First-principles data

gallium nitride/a-Ta0.7Y0.3O2.2 interface by r2SCAN with hybrid band edges (remark: a learned potential made the glass; this method failed a lab check: barrier for electrons) => conduction band step from the semiconductor to the insulator 1.459 eV
cubic vanadium dihydride (111)/orthorhombic perovskite yttrium scandate (100) stack by r2SCAN+rVV10 with HSE06 band edges (remark: this method failed a lab check: a barrier's change between two metals on one substrate) => electron Schottky barrier 2.53 eV, hole Schottky barrier 3.78 eV
monoclinic niobium diarsenide (001)/tetragonal InGaAs2(112) [zincblende (110)] stack by r2SCAN+rVV10 with HSE06 band edges (remark: this method failed a lab check: a barrier's change between two metals on one substrate) => electron Schottky barrier 0.08 eV, hole Schottky barrier 0.48 eV
NbIr3 in contact with diamond(001) by r2SCAN with HSE06 band edges (remark: this method failed its lab check) => electron Schottky barrier 4.29 eV, hole Schottky barrier 1.01 eV
I4/mcm CoSn2(100) on Cmc21 SrBi2Ta2O9(110) by r2SCAN+rVV10 with HSE06 band edges (remark: this method failed a lab check: a barrier's change between two metals on one substrate) => electron Schottky barrier 0.71 eV, hole Schottky barrier 3.02 eV
amorphous Y0.6Dy0.4O1.5 on 4H-SiC by r2SCAN with hybrid band edges (remark: a learned potential made the glass; this method failed a lab check: barrier for electrons; 4f levels left out) => conduction band step from the semiconductor to the insulator -0.122 eV
tantalum nitride (10-11) [P-62m]/tetragonal niobium dioxide (100) stack by r2SCAN+rVV10 with HSE06 band edges (remark: this method failed a lab check: a barrier's change between two metals on one substrate) => electron Schottky barrier 0.71 eV, hole Schottky barrier 0.81 eV
pyrite copper disulfide (100)/orthorhombic Sr2Sn(001) stack by r2SCAN+rVV10 with HSE06 band edges (remark: this method failed a lab check: a barrier's change between two metals on one substrate) => electron Schottky barrier 0.56 eV, hole Schottky barrier -0.03 eV
RuAl on CdSe(0001) by r2SCAN with HSE06 band edges (remark: this method failed a lab check: a barrier's change between two contacts on one III–V crystal; this method failed a lab check: a barrier's change between two nitrides or other such compounds on Si or Ge) => electron Schottky barrier -0.52 eV, hole Schottky barrier 1.94 eV
CuZn(110) bonded to lanthanum gallate (100) by r2SCAN+rVV10 with HSE06 band edges => electron Schottky barrier 1.97 eV
cubic MgAu(110)/trigonal tin disulfide (0001) stack by r2SCAN+rVV10 with HSE06 band edges (remark: this method failed a lab check: a barrier's change between two metals on one substrate) => electron Schottky barrier 0.38 eV, hole Schottky barrier 1.91 eV
Pnma TiSi(210) on Pna21 BeSiN2(010) by r2SCAN+rVV10 with HSE06 band edges (remark: this method failed a lab check: a barrier's change between two metals on one substrate) => electron Schottky barrier 3.45 eV, hole Schottky barrier 3.05 eV